Simulation summary

1. BaLa2H7 (I4/mmm): r²SCAN density 4.71 g/cm³, energy above competing phases 22 meV/atom, cohesive energy 3.30 eV/atom, states at Fermi level 0.16 per eV per atom
2. BeHg₃S₄ (I4̄2m, #121): HSE calculated least direct gap 1.41 eV, calculated band gap with spin-orbit coupling 1.41 eV
3. B₂Co₅MnTi₂ (P4/mbm, #127): r²SCAN formation energy -0.46 eV per atom
4. Ti3Pd2 (P4/mmm): r²SCAN density 7.49 g/cm³, energy above competing phases 57 meV/atom, cohesive energy 4.89 eV/atom, states at Fermi level 0.90 per eV per atom
5. BeCdGe₂P₄ (I4̄, #82): r²SCAN shear modulus 51 GPa, Young's modulus 127 GPa
6. YAgTe2 (P-421m): G0W0 from r2SCAN, before the exciton calculated band gap by G0W0, before the exciton 1.70 eV
7. Al₂S₄V (P3̄m1, #164): HSE calculated least direct gap 1.97 eV
8. Mn₆Sn₆Tm(101̄0) surface (P6/mmm, #191): r²SCAN surface energy 0.94 J/m²